DFT results

Within ωB97M-V//r²SCAN+rVV10, tBuOH adsorbed on amorphous Al2O3 with 7.2 OH per nm² (molecular adsorption, coverage 0.90 nm⁻²) (remark: not checked against measurements; one small patch, and a learned potential made the glass; the surface is metastable, as it has a lower form) is found to have an adsorption energy (negative if bound) of -1.24 eV.

an isolated slab with 6 metal-atom layers built from bulk antipolar Pbca ZrO<sub>2</sub> in the (100) orientation (planes indexed using lattice constants 10.1, 5.3, 5.1 Å, after adsorption of 3 H<sub>2</sub>O on each face of the 27 Å² cell) was studied in r²SCAN+rVV10 (remark: this method missed its lab check), where its γ<sub>surf</sub> (mean of both faces, relative to the crystal and free H2O at 0 K) equals -0.51 J m⁻² and its E<sub>ads</sub> per H<sub>2</sub>O on the clean slab (negative if exothermic) equals -1.463 eV.

single Pd atom on freestanding 1H-MoSe<sub>2</sub> monolayer with an Se divacancy formed by removing the top and bottom Se atoms of one column (as-landed position, N<sub>sheet</sub> = 79 with PBC) was studied in HSE06+rVV10 on r²SCAN+rVV10 geometries, where its HOMO level, with the atom-side vacuum level as zero equals -5.71 eV and its LUMO energy relative to the vacuum level on the atom's side equals -4.08 eV.

Within ωB97M-V//r²SCAN+rVV10, PCl3 adsorbed on H-passivated Ge(100)-2×1 with each dimer atom bonded to one H (lateral cell area: 1.28 nm²) (remark: not checked against measurements) is found to have a molecular E<sub>ads</sub>, negative for exothermic adsorption of -0.42 eV.

Within DFT (r2SCAN), a Zn atom (bonded to 4 O; 3.73 Å from the defect) at an O vacancy (charge 0; the missing O was bonded to 1 In, 1 Ga and 2 Zn; nearest metals Ga at 1.5 Å, In at 1.9 Å, Zn at 2.4 Å, Zn at 2.5 Å and Zn at 3.6 Å) in low-density a-InGaZnO<sub>4</sub> (ρ = 5.24 g/cm³) (remark: such values missed their lab check; a learned potential made the glass) is found to have a QCC C_Q for Zn-67 of -24.4 MHz and an EFG tensor asymmetry of 0.55.

A C atom (in CH3; bonded to 3 H, and to Si of the surface) of reacted AlMe3 (split into C2H6Al (on Ni and Si) and CH3 (on Si)) on bare NiSi(010), in the setting Pnma, whose b is the shortest axis (coverage 0.89 per nm²) was studied in r²SCAN on r²SCAN+rVV10 geometries (remark: the thin slab distorts; the surface is metastable, as it has a lower form; other products may be lower), where its net Bader charge of the carbon atom in the ground state equals -0.73 e, its Bader charge of C with the core hole (hole charge included) equals -1.41 e and its number of electrons gained by the adsorbate on core-hole formation from Bader analysis, which overestimates the charge transfer equals 0.46.

Within r²SCAN+rVV10, tetrakis(ethylmethylamido)hafnium adsorbed on a full inhibitor layer of ethanol (bound by EtOH → C2H5O* + ½ H2; 4.7 per nm²) on bare Cu(111) surface (lateral cell area: 1.48 nm²) (remark: not checked against measurements) is found to have a molecular E<sub>ads</sub>, negative for exothermic adsorption of -0.73 eV.

Within transition-state theory on ωB97M-V//r²SCAN+rVV10, the reaction [C4H9O3P]H* + HfCl4 → [C4H9O3P]HfCl3* + HCl at a full inhibitor layer of butylphosphonic acid (bound by BuPO3H2 + OH* → PC4H10O3* + H2O; 3.3 per nm²), less one molecule per cell, on amorphous HfO<sub>2</sub> surface with an OH density of 6.7 nm⁻² (1.19 nm² supercell, gas pressure 10 Pa) (remark: not checked against measurements; one patch of a glass that a learned potential made; the reference layer relaxed to a lower form; with estimated vibrations) is found to have a log10 of the rate constant from the adsorbed state in s⁻¹ at 250 °C of 3.7.

rutile TiO2 with 2 Al for Ti and 1 O vacancy in 8 formula units (lowest arrangement found, (100) film at +2% biaxial strain, space group P1, the ideal rutile cell's axes) was studied in DFT-PBEsol (remark: not checked against measurements; the cell is polar, so this may be a frozen ferroelectric's response; undoped rutile TiO2 comes out much too soft; includes local shifts around the defects), where its ionic dipole moment per unit volume from formal charges equals 15.8 μC/cm2.

An In atom (bonded to 5 O at 2.08 to 2.19 Å) in amorphous 3:2:1 indium-gallium-zinc oxide (quenched structure 1, no defects) was studied in LAK on r²SCAN geometries (remark: such values missed their lab check, which had only other elements; a learned potential made the glass), where its C_Q(¹¹⁵In) equals 185 MHz.

the reaction CNH2* → NH2* + C* on N-terminated ε-TaN(10-11) was studied in harmonic transition-state theory on optB88-vdW//rev-vdW-DF2 (remark: the same calculation in rev-vdW-DF2 missed its lab check on barriers), where its log10 of the forward rate coefficient in s⁻¹ at 200 °C equals 2.5, its log10 of the forward rate coefficient in s⁻¹ at 300 °C equals 4.4, its log10 of the forward rate coefficient in s⁻¹ at 400 °C equals 5.7 and its log10 of the reverse reaction rate per site in s⁻¹ at unit coverages and 300 °C equals -2.5.

Within r²SCAN on HSE06 geometries, a complex of an oxygen self-interstitial and a silicon substitutional on indium (O<sub>i</sub>–Si<sub>In</sub>) in bixbyite indium oxide (charge 0, spin 1/2, on the In site with 6 O at a mean 2.19 Å, about C1 symmetry, nucleus: O with 3 In at 2.07 to 2.25 Å and 1 O at 2.09 Å, part of the defect and with the most spin) (remark: this charge is never the stable one) is found to have an electric quadrupole interaction constant eQV_zz/h of O-17 of -7.60 MHz and a Voronoi atomic spin population ρ of 0.649 electrons.

Within r²SCAN+rVV10, Be-doped monoclinic Hf<sub>0.5</sub>Zr<sub>0.5</sub>O<sub>2</sub> (P21/c) with Be on 3.12% of cation sites and charge-compensating vacancies on 1.56% of O sites (on a (001) polar-phase template at +2% epitaxial strain, in its own energetically favored orientation, one Zr<sub>16</sub>Hf<sub>15</sub>BeO<sub>63</sub> quasirandom configuration) (remark: not checked against measurements) is found to have an average clamped static dielectric constant of 18.1, an ε<sub>r</sub>,⊥ (static, clamped), long axis and twofold axis in the film's plane of 20.2, a mean high-frequency relative permittivity of 4.64, a lowest principal clamped static permittivity ε^S of 15.2, an intermediate principal static dielectric constant at constant strain of 18.7 and a greatest principal value of the static relative permittivity tensor at zero strain change of 20.3.

the reaction 1/2 [Cu(Me-amd)]2(g) + 3 Al(CH3)3(g) → CuAl2(s) + Al(Me-amd)(CH3)2(g) + 7 CH3(g) (Me-amd: N,N'-dimethylacetamidinate) was studied in optB88-vdW//rev-vdW-DF2 (remark: this method missed its lab check, putting depositions too far uphill), where its ΔE<sub>rxn</sub> (electronic) equals 10.09 eV, its ΔG at 200 °C with each gas at 1 bar equals 6.64 eV, its ΔG at 300 °C with each gas at 1 bar equals 6.04 eV and its ΔG at 400 °C with each gas at 1 bar equals 5.45 eV.

Within HSE06 (relaxed in HSE06), H interstitial in 1:3:6 (In:Ga:Zn) amorphous In-Ga-Zn oxide (154-atom cell, configuration 7, Fermi energy at the conduction band edge, ½H<sub>2</sub> reference) (remark: a learned potential made the glass; not checked against measurements; includes a lasting rearrangement of the glass) is found to have a lowest formation energy over all sites for a hydroxyl next to two trapped electrons at charge -1 of -0.10 eV.

Within DFT (LDA), tetragonal (P42/nmc) ZrO2 with Al on 6.25% of the cation sites and Ta on 6.25% of the cation sites (clamped to the polar phase's (001) plane at +2% biaxial strain, in its own lowest orientation, one quasi-random Zr28Al2Ta2O64 cell) (remark: not checked against measurements; the tetragonal cell is distorted, and is tetragonal only on average) is found to have a mean high-frequency relative permittivity of 5.34.

Within r²SCAN+rVV10, the reaction HfCl4 → HfCl3* + Cl* at a full inhibitor layer of aniline (bound by aniline → C6H6N* + ½ H2; 2.0 per nm²), less one molecule per cell, on bare Co(0001) surface (lateral cell area: 1.47 nm²) (remark: an unconfirmed saddle) is found to have a q<sub>B</sub>(reacting Hf, TS) from Bader charge analysis of 2.04 e and a q<sub>B</sub>(reacting Cl, TS) from Bader charge analysis of -0.64 e.

Within PBEsol ΔSCF on r²SCAN+rVV10 geometries, a surface O atom (bonded to 2 Si, and to C of the adsorbate; 1.8 Å below the adsorbate-free surface's top heavy atom) beside intact adsorbed CH2 on α-cristobalite SiO2(101) with 4.9 single silanols per nm² (coverage 0.61 per nm²) (remark: its lab check passed, but had no case like this; at best metastable, as a reacted form is lower) is found to have an E<sub>B</sub>(O 1s) (adsorbate-free surface E<sub>vac</sub> = 0, calibrated to one experimental line) of 539.94 eV and a ΔBE(O 1s) vs. the substrate peak of 2.00 eV.

cyclo[C(C)CHCHCHCH]* + O* → cyclo[C(C)CCHCHCH]* + OH* on Rh(111) was studied in r²SCAN+rVV10//rev-vdW-DF2 (remark: not checked against measurements; the slab's lower magnetic state isn't used), where its Δ<sub>r</sub>E for separately adsorbed species equals 0.90 eV.

Within hybrid DFT (HSE06), a complex of a hydrogen interstitial and an oxygen substitutional on carbon (H<sub>i</sub>–O<sub>C</sub>) in 3C-silicon carbide (energetically preferred configuration in each charge state) (remark: not checked against measurements) is found to have a formation enthalpy change ΔH<sub>f</sub> of the defect (q = +1, E<sub>F</sub> = E<sub>VBM</sub>) at -1.5% hydrostatic volumetric strain of 75 meV, a formation enthalpy change ΔH<sub>f</sub> of the defect (q = +1, E<sub>F</sub> = E<sub>VBM</sub>) at +1.5% hydrostatic volumetric strain of -81 meV, a ΔE<sub>f</sub> at -2% biaxial strain in the (001) plane, lowest-energy defect orientation, q = +1, E<sub>F</sub> = E<sub>VBM</sub> of -50 meV, a ΔE<sub>f</sub> at +2% biaxial strain in the (001) plane, lowest-energy defect orientation, q = +1, E<sub>F</sub> = E<sub>VBM</sub> of -136 meV, a change in defect formation energy at -1% strain under uniaxial stress along [110] for charge state +1, most favorable orientation, Fermi level at the VBM of 35 meV and a change in defect formation energy at +1% strain under uniaxial stress along [110] for charge state +1, most favorable orientation, Fermi level at the VBM of -59 meV.

Lu<sub>2</sub>CoGa<sub>8</sub> (space group P4/mmm) (crystal structure from r2SCAN) was studied in HSE06 + Boltzmann transport with a constant relaxation time (remark: the same calculation in r2SCAN missed its lab check on Hall coefficients for a constant mean free path; so anisotropic that a polycrystal's value can lie far from the mean), where its ordinary low-field Hall coefficient R<sub>H</sub> for B ∥ a at 295 K (negative for electrons) equals -1.41 ×10⁻¹⁰ m³/C, its normal Hall coefficient at 295 K in a weak magnetic field parallel to c (negative for n-type conduction) equals -3.44 ×10⁻¹⁰ m³/C and its directionally averaged low-field Hall coefficient R<sub>0</sub> at T = 295 K equals -2.09 ×10⁻¹⁰ m³/C.

Within hybrid DFT (HSE06), a tantalum substitutional on cadmium (Ta<sub>Cd</sub>) in cubic cadmium sulfide (space group F-43m) is found to have a zero-phonon line energy E<sub>ZPL</sub> for capture of a hole by the defect with charge +2 of 1.08 eV, a lattice relaxation energy for hole capture by the +2 charge state of 0.59 eV, a mean energy of the phonons coupled to hole capture by a centre of charge +2 of 38 meV, a lower bound on the HR factor for hole capture at charge +2 of 15.5, a classical nonradiative hole-trapping barrier (defect charge +2 before capture) of 0.10 eV and a photoluminescence peak energy for radiative recombination of a valence-band hole with the defect in charge state +2 of 0.49 eV.

the transition state for gas-phase ligand exchange between SiH<sub>2</sub>Cl<sub>2</sub> and Al(CH<sub>3</sub>)<sub>3</sub> to give SiH<sub>2</sub>ClCH<sub>3</sub> and Al(CH<sub>3</sub>)<sub>2</sub>Cl (via the spin-singlet route) was studied in ωB97X-D3(BJ), where its magnitude of ν<sub>imag</sub> equals 158 cm-1, its length of the additional Si-Al bond between the two reactants equals 2.82 Å, its Mayer bond order of the additional Si–Al bond between the two reactants equals 0.15 and its net charge of the first reactant fragment from Hirshfeld population analysis equals -0.10 e.

Within r²SCAN+rVV10//rev-vdW-DF2, the reaction Mo(OH)* → MoO* + H* on Mo/N-terminated β-Mo2N(001) (remark: this method puts whole depositions too far uphill) is found to have a Δ<sub>r</sub>E for separately adsorbed species of -0.37 eV.